gas-phase ion-pair formation e⁻ + GeEtCl → GeCl⁻ + C2H5⁺ + e⁻ by r²SCAN-D4//ωB97X-D3(BJ) (remark: not checked against measurements) → thermochemical reaction threshold ΔE(0 K) 9.22 eV
gas-phase ion-pair formation e⁻ + Zr(CH2Ph)Cl3 → Zr(CH2Ph)Cl2⁺ (rearranged) + Cl⁻ + e⁻ by ωB97M-V//ωB97X-D3(BJ) (remark: not checked against measurements) → thermochemical reaction threshold ΔE(0 K) 7.05 eV